SiCl3/Ir(111) by rev-vdW-DF2 (remark: this method missed its lab check) -> formation energy (gas-phase references: HCl, SiH4, H2) -4.20 eV
gaseous Sn(NMe2)4, name: tetrakis(dimethylamido)tin (TDMASn) by binary-encounter-Bethe (BEB) theory on Hartree-Fock orbitals with an ωB97M-V threshold (remark: not checked against measurements) -> Maxwellian electron-impact ionization rate coefficient at Te = 2 eV 1.3e-15 m³/s, Maxwellian electron-impact ionization rate coefficient at Te = 3 eV 8.3e-15 m³/s, Maxwellian electron-impact ionization rate coefficient at Te = 5 eV 4.7e-14 m³/s, Maxwellian electron-impact ionization rate coefficient at Te = 10 eV 2.4e-13 m³/s
sphalerite-structure ZnO:Ca (8.33 at.% of cations), stress-free, Zn44Ca4O48 SQS supercell, one configuration by r²SCAN+rVV10 (remark: not checked against measurements) -> relative energy with respect to the wurtzite phase 23.8 meV per formula unit
clean (111) facet of Cu, tetrakis(dimethylamido)zirconium adsorbed on a full inhibitor layer of butanethiol (bound by BuSH → C4H9S* + ½ H2; 6.1 per nm²), in-plane cell area 1.48 nm² by r²SCAN+rVV10 (remark: not checked against measurements) -> E_ads of the molecule (negative = bound) -0.46 eV
aqueous [Ru(CH3N5)2(OH)2(H2O)2]⁺, octahedral, doublet, ligand bound by 2 ring N, protonated at ring N ×2; ligand, in any protonation state: 5-aminotetrazolate by ωB97M-V/SMD//B3LYP-D4 with no outer waters -> Ru–ligand Wiberg bond order (ring N donor) 0.38, Ru–hydroxido Wiberg BO 0.65, Wiberg bond index for Ru–O(aqua) 0.26
a-SiO2 with a surface OH coverage of 4.1 per nm², reaction O-H* + AlMe3 → O-AlMe2* + CH4 (AlMe3 = trimethylaluminium) at a full inhibitor layer of bis(dimethylamino)dimethylsilane (bound by SiMe2(NMe2)2 + H* → SiC4H12N* + C2H7N; 2.1 per nm²), 1.45 nm² periodic slab, gas held at 10 Pa by transition-state theory on ωB97M-V//r²SCAN+rVV10 (remark: not checked against measurements; one patch of a glass that a learned potential made; the slab has a lower form; with estimated vibrations) -> log10 of the net rate per site in s⁻¹ at 150 °C, for this reaction in the absence of competing ones -2.5, log10 of the net rate per site in s⁻¹ at 250 °C, for this reaction in the absence of competing ones -1.7, log10 of the net rate per site in s⁻¹ at 350 °C, for this reaction in the absence of competing ones -1.7
Os (P63/mmc), Al on Os's site by DFT-r2SCAN (remark: not checked against measurements) -> heat of solution of Al from bulk aluminum -0.16 eV
Ga-Zn-O in the amorphous phase (Ga:Zn at. ratio 5:1), Zn atom (bonded to 5 O at 1.90 to 2.29 Å), no defects, quench #2 by DFT-r2SCAN (remark: such values missed their lab check; a learned potential made the glass) -> ⁶⁷Zn C_Q -23.9 MHz, ηQ 0.45
clean (110) facet of Mo, full inhibitor layer of pentanenitrile (bound by BuCN → C5H8N* + ½ H2), 1.54 nm² supercell, coverage of 2.6 molecules/nm² by r²SCAN+rVV10 (remark: this method missed its lab check on layers' densities and losses) -> average ΔE of reaction per molecule -3.09 eV, adsorption reaction energy of the weakest-bound molecule in the layer (negative = exothermic) -2.56 eV
In-Zn-O in the amorphous phase (In:Zn at. ratio 1:5), Zn atom (bonded to 4 O; to 5 O without the defect; 3.64 Å from the defect) at an O vacancy (charge 0; the missing O was bonded to 3 In and 2 Zn; nearest metals In at 1.5 Å, Zn at 2.2 Å, Zn at 2.3 Å, In at 2.6 Å and In at 2.6 Å) by DFT-r2SCAN (remark: not checked against measurements; a learned potential made the glass; with the core hole its sign may differ) -> Zn 1s BE shift (initial state only) vs. mean Zn BE of the defect-free film 0.19 eV, Zn 1s binding energy shift in the initial-state approximation, relative to the same atom without the defect 0.05 eV
aqueous oxidation of the Si-H bond of Si(SiH3)(CH3)(OH)-H (a cluster model of silicon with carbon) by HO2⁻, 3 more waters included explicitly, 1 mol dm⁻³ etchant, oxidation proceeds stepwise by ωB97M-V/C-PCM//B3LYP-D4 (remark: this method missed its lab check) -> Gibbs energy of activation at 25 °C taken as the largest increase from the reactants or any preceding minimum 60.9 kJ/mol, base-10 logarithm of the per-bond Eyring rate in s⁻¹ at 25 °C and an etchant concentration of 1 mol L⁻¹ 2.1
electron-induced loss of a singly charged iodine cation from gas-phase SiFI leaving neutral SiF and 2 free electrons by ωB97M-V//ωB97X-D3(BJ) (remark: not checked against measurements) -> Eth (thermochemical, 0 K) 13.40 eV
gas-phase reaction ZrCp(OH)3 → ZrCp(OH)2 + OH by a collision-limit estimate on CCSD(T)//PBE0-D3(BJ) (remark: not checked against measurements) -> log10 of an upper bound on the high-pressure rate constant in s⁻¹ at 200 °C -37.6, log10 of an upper bound on the high-pressure rate constant in s⁻¹ at 300 °C -28.2, log10 of an upper bound on the high-pressure rate constant in s⁻¹ at 400 °C -21.7
the gas-phase reaction La(NHMe)3 → LaH(NHMe)2 + HN=CH2 by r²SCAN-D4//PBE0-D3(BJ) (remark: not checked against measurements) -> reaction enthalpy ΔHr at T = 298 K 210.4 kJ/mol
HfI4-adsorbed hydroxylated m-ZrO2 (-111) surface, 4.5 bridging OH groups/nm², molecular adsorption, coverage 0.75 nm⁻² by RPBE-D3//r²SCAN+rVV10 (remark: not checked against measurements; a bond of the surface opens) -> adsorbate binding energy Eb (more negative = stronger binding) -2.66 eV
wurtzite-structure AlN containing 33.3 at.% magnesium and 16.7 at.% vanadium relative to total cations, stress-free, Al24Mg16V8N48 SQS supercell, one configuration by DFT (LDA) (remark: the gap is narrow, which makes responses unsure) -> ε⊥(0) relative to c at fixed strain 11.68, ε33^S (static) 15.64